First-principles data

CH3OH* dissociation to CH3O* and H* on the Rh(211) surface at a Cp precoverage of 1.7 nm⁻², 1.78 nm² of surface per periodic cell by harmonic transition-state theory on r2SCAN+rVV10//rev-vdW-DF2 (remark: the same calculation in rev-vdW-DF2 missed its lab check on clean surfaces' barriers; the search may have missed a lower arrangement of the layer; the slab's lower magnetic state isn't used) -> log10 k_fwd (s⁻¹) at 200 °C 8.8, log10 k_fwd (s⁻¹) at 300 °C 9.6, log10 k_fwd (s⁻¹) at 400 °C 10.1, log10 of the reverse rate constant in s⁻¹ at 300 °C, per site at unit coverages 2.7
Cp2MoH2(ads) → CpMoH2(ads) + Cp(ads) on Mo(110) with 11.4 O/nm² preadsorbed, 1.75 nm² of surface per periodic cell by harmonic transition-state theory on rev-vdW-DF2 (remark: this method missed its lab check on clean surfaces' barriers; an adsorbate's ring lies on the surface, and has nearly left its metal; the layer has a lower arrangement that the search missed; the barrier may be far too high, as the path may not begin at the reactant's lowest pose; the saddle has no imaginary mode on a rigid slab; the layer rearranges into a higher form than its reference, and a lower one may exist; may be too fast, as any rise to the separated fragments isn't counted) -> log10 k_fwd (s⁻¹) at 200 °C 3.8, log10 k_fwd (s⁻¹) at 300 °C 5.3, log10 k_fwd (s⁻¹) at 400 °C 6.4
dissociation of adsorbed Al(CH3CH(CH2)CH3)2F into adsorbed Al(CH3CH(CH2)CH3)2 and F on Al-terminated NiAl(100) by harmonic transition-state theory on RPBE//rev-vdW-DF2 -> log10 k_fwd (s⁻¹) at 200 °C 8.7, log10 k_fwd (s⁻¹) at 300 °C 9.4, log10 k_fwd (s⁻¹) at 400 °C 9.9, log10 of the reverse rate constant in s⁻¹ at 300 °C, per site at unit coverages 7.8, log10 of the reaction probability per gas-surface collision at 300 °C -1.0
reaction Ni(iPr-amd)2* + H* → Ni(iPr-amd)* + HiPr-amd* on Si-terminated NiSi2(111), HiPr-amd: N,N'-diisopropylacetamidine, iPr-amd: N,N'-diisopropylacetamidinate by harmonic transition-state theory on RPBE//rev-vdW-DF2 (remark: the path may rise further; only an estimate, as no saddle converged) -> base-10 logarithm of the per-site forward rate constant in s⁻¹ at 200 °C and unit coverages -6.5, base-10 logarithm of the per-site forward rate constant in s⁻¹ at 300 °C and unit coverages -3.2, base-10 logarithm of the per-site forward rate constant in s⁻¹ at 400 °C and unit coverages -0.8, log10 of the reverse rate constant in s⁻¹ at 300 °C, per site at unit coverages -23.5
the reaction CH3CH(CH3)OH* → CH3C(CH3)OH* + H* on Ru(0001) precovered with 1.3 dmpd per nm², 1.59 nm² cell, dmpd: 2,4-dimethylpentadienyl by harmonic transition-state theory on optB88-vdW//rev-vdW-DF2 (remark: the same calculation in rev-vdW-DF2 missed its lab check on clean surfaces' barriers; may be too fast, as any rise to the separated fragments isn't counted) -> log10 k_fwd (s⁻¹) at 200 °C 3.7, log10 k_fwd (s⁻¹) at 300 °C 5.2, log10 k_fwd (s⁻¹) at 400 °C 6.3
Ir(acac)* → Ir* + acac* on the Ir(100) surface, acac: acetylacetonate by harmonic transition-state theory on r2SCAN+rVV10//rev-vdW-DF2 (remark: the same calculation in rev-vdW-DF2 missed its lab check on barriers; no saddle was found on the path) -> log10 k_fwd (s⁻¹) at 200 °C 4.4, log10 k_fwd (s⁻¹) at 300 °C 6.2, log10 k_fwd (s⁻¹) at 400 °C 7.4, log10 of the reverse rate constant in s⁻¹ at 300 °C, per site at unit coverages 7.4
the reaction N(CH3)3* → CH3N(CH2)CH3* + H* on Al/Cu-terminated η2-CuAl(001) (axes b < c < a) by harmonic transition-state theory on RPBE//rev-vdW-DF2 -> log10 k_fwd (s⁻¹) at 200 °C -3.3, log10 k_fwd (s⁻¹) at 300 °C -0.6, log10 k_fwd (s⁻¹) at 400 °C 1.4, log10 of the reverse rate constant in s⁻¹ at 300 °C, per site at unit coverages -0.3, log10 of the reaction probability per gas-surface collision at 300 °C -14.6
*NH2NH → *NH2N + *H over Pt(111) by harmonic transition-state theory on optB88-vdW//rev-vdW-DF2 (remark: the same calculation in rev-vdW-DF2 missed its lab check on barriers) -> log10 k_fwd (s⁻¹) at 200 °C 0.9, log10 k_fwd (s⁻¹) at 300 °C 3.1, log10 k_fwd (s⁻¹) at 400 °C 4.7, log10 of the reverse rate constant in s⁻¹ at 300 °C, per site at unit coverages 1.6